DFT results

Q: What does r²SCANh give for Rb2MnCl5 (space group No. 123)?
A: The energy gap at the r²SCANh level is 1.90 eV and the difference between the direct and fundamental band gaps (r2SCANh) is 0.04 eV.

Task: estimate the r²SCANh result for CaFeO3 (space group P21/m).
Answer: energy gap at the r²SCANh level 1.06 eV and difference between the direct and fundamental band gaps (r2SCANh) 0.41 eV

Q: What does r²SCANh give for Li4CoSnO6 (space group No. 5)?
A: The energy gap at the r²SCANh level is 2.41 eV and the difference between the direct and fundamental band gaps (r2SCANh) is 0.12 eV.

Q: What does r²SCANh give for Ca2CoVO5 (space group No. 46)?
A: The energy gap at the r²SCANh level is 1.87 eV and the difference between the direct and fundamental band gaps (r2SCANh) is 0.10 eV.

Task: estimate the r²SCANh result for sodium ferrate (space group No. 227).
Answer: energy gap at the r²SCANh level 2.42 eV and difference between the direct and fundamental band gaps (r2SCANh) 0.00 eV